First-principles data

Within r²SCAN+rVV10, a free-standing Hf0.5Zr0.5O2 slab (parent phase: polar orthorhombic Pca21, orientation: (001), cation layers: 12) (polarization along c, alternating Hf and Zr planes, 1 F⁻ adsorbed on the positive surface and as many O replaced by F on the negative surface per 26 Å² cell) (remark: not checked against measurements) is found to have an out-of-plane distance between metal-ion layers 7 and 8, numbered from the positively poled face of 2.528 Å, an out-of-plane distance between metal-ion layers 8 and 9, numbered from the positively poled face of 2.529 Å, an out-of-plane distance between metal-ion layers 9 and 10, numbered from the positively poled face of 2.526 Å, an out-of-plane distance between metal-ion layers 10 and 11, numbered from the positively poled face of 2.545 Å and an out-of-plane distance between metal-ion layers 11 and 12, numbered from the positively poled face of 2.506 Å.
a free-standing HfO2 slab (parent phase: polar orthorhombic Pca21, orientation: (011), cation layers: 12) (polar axis [001], adsorbed species: OH⁻ (positive face) and H⁺ (negative face), 1 each per 37 Å²) was studied in r²SCAN+rVV10 (remark: not checked against measurements), where its out-of-plane distance between metal-ion layers 7 and 8, numbered from the positively poled face equals 1.769 Å, its out-of-plane distance between metal-ion layers 8 and 9, numbered from the positively poled face equals 1.791 Å, its out-of-plane distance between metal-ion layers 9 and 10, numbered from the positively poled face equals 1.752 Å, its out-of-plane distance between metal-ion layers 10 and 11, numbered from the positively poled face equals 1.855 Å and its out-of-plane distance between metal-ion layers 11 and 12, numbered from the positively poled face equals 1.606 Å.
Within r²SCAN+rVV10, an isolated slab with 16 metal-atom layers built from bulk P42/nmc ZrO2 in the (100) orientation (clean slab, indexed to a 3.6 × 3.6 × 5.2 Å bulk cell) (remark: not checked against measurements) is found to have an interlayer spacing between cation layers 7 and 8 (numbered from the surface, averaged over both faces) of 1.731 Å and an interlayer spacing between cation layers 8 and 9 (numbered from the surface, averaged over both faces) of 1.854 Å.